We ran DFT (r2SCAN) on Ca2NiCu2 [Immm] and found that its E<sub>form</sub> is -0.09 eV per atom.
We ran DFT (r2SCAN) on Nb<sub>5</sub>As<sub>6</sub> [#187] and found that its E<sub>form</sub> is -0.66 eV per atom.
When LiTl<sub>2</sub>In<sub>3</sub>F<sub>12</sub> [#166] is calculated with DFT (r2SCAN), the E<sub>form</sub> is -2.62 eV per atom.
When ordered CuGa<sub>1.5</sub>Al<sub>1.5</sub>Te<sub>0.5</sub>S<sub>4.5</sub> [#1] is calculated with DFT (r2SCAN), the E<sub>form</sub> is -0.89 eV per atom.
We ran DFT (r2SCAN) on CoSn<sub>2</sub>Ge [#64] and found that its E<sub>form</sub> is 0.10 eV per atom.
When Ba<sub>2</sub>Sb [#139] is calculated with r2SCAN+rVV10, the E<sub>form</sub> is -1.10 eV per atom.
We ran r2SCAN+rVV10 on CsBiTe<sub>2</sub> [#166] and found that its E<sub>form</sub> is -0.74 eV per atom.
When Th<sub>2</sub>O<sub>2</sub>S [#164] is calculated with DFT (r2SCAN), the E<sub>form</sub> is -3.32 eV per atom.
We ran DFT (r2SCAN) on CeB [#63] and found that its E<sub>form</sub> is -0.36 eV per atom.
When NbBr3 [Pmmn] is calculated with r2SCAN+rVV10, the E<sub>form</sub> is -1.04 eV per atom.
We ran DFT (r2SCAN) on CaNi2Rh3 [P6/mmm] and found that its E<sub>form</sub> is -0.13 eV per atom.
We ran DFT (r2SCAN) on KZnP [#194] and found that its E<sub>form</sub> is -0.59 eV per atom.
We ran DFT (r2SCAN) on CuAlSn2As4 [I-4] and found that its E<sub>form</sub> is -0.23 eV per atom.
When TiRu4Ga5 [Cmmm] is calculated with DFT (r2SCAN), the E<sub>form</sub> is -0.51 eV per atom.
When BaMn<sub>15</sub>S<sub>16</sub> [#8] is calculated with DFT (r2SCAN), the E<sub>form</sub> is -1.17 eV per atom.
We ran r2SCANh on TaCoSi [#216] and found that its E<sub>form</sub> is -0.56 eV per atom.
When CdSnAs<sub>2</sub> (cadmium tin diarsenide) [#55] is calculated with r2SCAN+rVV10, the E<sub>form</sub> is -0.12 eV per atom. Measurements on CdSnAs2 (I-42d) find a formation enthalpy of -60.7 kJ/mol.
We ran r2SCAN+rVV10 on HgIn<sub>2</sub>Se<sub>3</sub>S [#166] and found that its E<sub>form</sub> is -0.58 eV per atom.
When YPd5Hg4 [I4/mmm] is calculated with DFT (r2SCAN), the E<sub>form</sub> is -0.41 eV per atom.
When PtGe<sub>3</sub>O<sub>8</sub> [#12] is calculated with DFT (PBEsol), the E<sub>form</sub> is -1.45 eV per atom.
We ran DFT (r2SCAN) on WSi<sub>2</sub>P<sub>4</sub> [#194] and found that its E<sub>form</sub> is -0.30 eV per atom.
When Gd<sub>3</sub>H<sub>2</sub>C<sub>3</sub>O<sub>11</sub> [#143] is calculated with hybrid DFT (HSE06), the E<sub>form</sub> is -2.25 eV per atom.
We ran DFT (r2SCAN) on Ru<sub>7</sub>RhGe<sub>12</sub> [#18] and found that its E<sub>form</sub> is -0.32 eV per atom.
When Na2Pb5Cl12 [C2/m] is calculated with r2SCAN+rVV10, the E<sub>form</sub> is -1.55 eV per atom.
We ran r2SCAN+rVV10 on YGa3Te6 [P-31c] and found that its E<sub>form</sub> is -0.66 eV per atom.
We ran DFT (r2SCAN) on Cu<sub>2</sub>Si<sub>2</sub>O<sub>5</sub> [#4] and found that its E<sub>form</sub> is -2.09 eV per atom.
We ran DFT (r2SCAN) on TaSi2P2SeS [Pnma] and found that its E<sub>form</sub> is -0.55 eV per atom.
We ran DFT (r2SCAN) on Ta<sub>7</sub>MoN<sub>8</sub> [#174] and found that its E<sub>form</sub> is -1.20 eV per atom.
When Bi<sub>3</sub>SnTa<sub>3</sub>WO<sub>16</sub> [#2] is calculated with DFT (r2SCAN), the E<sub>form</sub> is -2.33 eV per atom.
When Al2Te5 [C2/c] is calculated with r2SCAN+rVV10, the E<sub>form</sub> is -0.37 eV per atom.
When Zr<sub>3</sub>Ir<sub>2</sub>Au<sub>3</sub>Cd [#8] is calculated with DFT (r2SCAN), the E<sub>form</sub> is -0.62 eV per atom.
When Cu<sub>24</sub>AsSe<sub>11</sub> [#1] is calculated with DFT (r2SCAN), the E<sub>form</sub> is -0.11 eV per atom.